First-principles data

* Ge3N4 (I-43d), at 2 GPa: PBE0@PBE calculated Eg 4.19 eV
* InGaSTe (Pm): AM05 (remark: doubtful: the k-points may have missed a band edge, or a crossing of bands) average electron effective mass 0.35 m_e
* LiNbO3 (C2/m), -0.8% uniaxial deformation along [100]: DFT-PBEsol average electron effective mass 1.33 m_e
* Cu4Sc3GaO8 (P-3m1): DFT-PBEsol mass per unit volume 5.024 g/cm^3, average nearest-neighbor distance ⟨dNN⟩ 1.884 angstrom, unit-cell parameter a 3.142 angstrom, c 22.68 angstrom, avg. NN distance at the Sc site (6 neighbors) 2.089 angstrom
* MoReTe4, free-standing 2D crystal: DFT (r2SCAN) E_vac − EF 4.48 eV
* Cs2S, sheet: DFT (LDA) mean 2D Young's modulus 11.23 N/m
* Sn2SSe (R-3m): PET-OMat-S (machine-learned potential) volume 26.4 Å³/atom
* AuCoAs2 (P-3m1), +1.5% biaxial strain in the (10-10) plane: PET-MAD-S 1.6 (machine-learned potential) (remark: doubtful: the cell's symmetry or starting geometry may have kept it from a lower structure) strain energy per atom -0.162 meV atom⁻¹
* PtPdSe4 (P21/c), +0.5% biaxial strain in the (001) plane: rev-vdW-DF2 volume 22.4 Å³/atom
* Cr3Si (Fm-3m): DFT-PBE (remark: doubtful) average DOS within approximately ±0.2 eV of the Fermi level 0.707 states/eV per atom, Fermi velocity averaged over the Fermi surface 2.504 10⁵ m/s, electron spin polarization in an energy window around EF -35.74 %, maximum spin magnetic moment on a single atom 1.302 μ_B
* FeCdIn8 (C222): DFT-PBEsol volume 24.1 Å³/atom
* Co3Pd (Imm2): SevenNet-0 (machine-learned potential) volume 12.2 Å³/atom
* In5Al2N7 (C2), -1.6% (001) biaxial strain: rev-vdW-DF2 average electron effective mass 0.09 m_e
* cubic Li3Bi, -1.2% (001) biaxial strain: DFT-PBE lowest optical phonon frequency at Γ (imaginary shown as negative) 156.0 cm-1
* ScGe2InTe5 (P3m1): DFT (LDA) enthalpy of formation -0.44 eV atom⁻¹
* MoTe2, sheet, +1.6% uniaxial strain in its plane, at right angles to a shortest lattice vector: DFT (r2SCAN) lowest optical phonon frequency at Γ (imaginary shown as negative) 116.5 cm-1
* InAlN2 (P3m1), +1.6% (0001) biaxial strain: GW (G0W0@PBE) calculated Eg 1.82 eV; vs experiment: Al0.5In0.5N (alloy, wurtzite, P63mc): optical gap = 2.56 eV (film, sputtered on sapphire, degenerate n-type 10^20-10^21 cm-3, Burstein-Moss shifted)
* TiGeSi (C2/c), -0.8% (001) biaxial strain: WC average DOS within approximately ±0.2 eV of the Fermi level 0.362 states/eV per atom
* GaS, sheet, -0.8% uniaxial strain along a shortest lattice vector: PW91 strain energy per atom 0.498 meV atom⁻¹, uniaxial stress as force per unit width (positive for tension) -0.604 N/m
* MoTiN (Pmn21): PET-OMAD-S (machine-learned potential) G_Hill 120.6 GPa, VRH Young's modulus 310.1 GPa
* LiMg2 (P63/mmc), +2% uniaxial deformation along [0001]: PW91 (remark: doubtful) average DOS within approximately ±0.2 eV of the Fermi level 0.386 states/eV per atom
* In2AlAsSb2 (Imm2), -4.5% biaxial strain in the (001) plane, other dimensions held: DFT-PBE strain energy per atom 45.05 meV atom⁻¹, mean in-plane stress (negative in compression) -5.564 GPa
* LiAsVO4 (Cmcm): PBE+U volume 11.5 Å³/atom
* AlNbO4 (Cmmm), +1% (001) biaxial strain: rSCAN mh* (harmonic average over directions) 1.732 m_e